Simulation summary

wurtzite AlN (space group P63mc), Li_Al, charge -1, spin 1/2, about C3v symmetry, nucleus: N with 4 Al at 1.89 to 1.91 Å, 2.88 Å from the atom with the most spin, mean of 3 alike
functional: HSE06
p-projected spin magnetization within the atom's PAW sphere: 0.030 electrons

β-Ga2O3 (space group C2/m), vacancy of Ga, charge +1, spin 1, on the Ga site with 4 O at a mean 1.84 Å, about C1 symmetry, nucleus: O with 1 O at 1.31 Å and 1 Ga at 2.17 Å, 6.62 Å from the atom with the most spin
functional: HSE06
remark: a lower, rearranged state exists; the state is in doubt
p-projected spin magnetization within the atom's PAW sphere: 0.481 electrons

α-Al2O3 (space group R-3c), C on Al's site next to Si on Al's site, charge -1, spin 1/2, about C1 symmetry, nucleus: O with 1 C at 1.43 Å and 3 Al at 1.92 to 2.07 Å, 1.43 Å from the atom with the most spin
functional: HSE06
p-projected spin magnetization within the atom's PAW sphere: 0.032 electrons

hexagonal La2O3 (space group P-3m1), Bi on La's site, charge +1, spin 1/2, about C3v symmetry, nucleus: O with 5 La at 2.53 to 2.77 Å, 3.15 Å from the atom with the most spin, mean of 3 alike
functional: HSE06
remark: this charge is never the stable one
p-projected spin magnetization within the atom's PAW sphere: 0.050 electrons

monoclinic ZrO2, V_O–Ga_Zr, charge +2, spin 1/2, on the O site with 3 Zr at a mean 2.09 Å, about C1 symmetry, nucleus: O with 3 Zr at 2.02 to 2.26 Å, 2.54 Å from the atom with the most spin
functional: HSE06
p-projected spin magnetization within the atom's PAW sphere: 0.068 electrons

monoclinic HfO2, Zr_Hf–Sc_Hf, charge +1, spin 1, about C1 symmetry, nucleus: O with 2 Hf at 2.16 to 2.26 Å and 1 Sc at 2.19 Å, 2.73 Å from the atom with the most spin
functional: HSE06
p-projected spin magnetization within the atom's PAW sphere: 0.657 electrons

alpha-quartz GeO2 (space group P3121), F on O's site next to Y on Ge's site, charge -1, spin 1/2, about C1 symmetry, nucleus: O with 2 Ge at 1.73 to 1.78 Å, 1.78 Å from the atom with the most spin
functional: HSE06
remark: this charge is never the stable one
p-projected spin magnetization within the atom's PAW sphere: 0.037 electrons

diamond (C), O_C–B_C, charge -2, spin 1/2, about C1 symmetry, nucleus: O with 1 C at 1.34 Å and 1 B at 1.44 Å, part of the defect, 1.99 Å from the atom with the most spin
functional: HSE06
p-projected spin magnetization within the atom's PAW sphere: 0.097 electrons